ZrAu4Zn3 [R-3m] by r²SCAN → Drude plasma frequency 5.42 eV, rms Fermi velocity ⟨v_F²⟩^(1/2) 6.92 ×10⁵ m/s, resistivity–mean free path product (ρλ) 12.1 ×10⁻¹⁶ Ω m², lowest free-carrier plasma energy 5.18 eV, plasma frequency along the direction where it is highest 5.53 eV, electrical resistivity times electron mean free path (ρ·λ) for transport along the best axis 11.7 ×10⁻¹⁶ Ω m²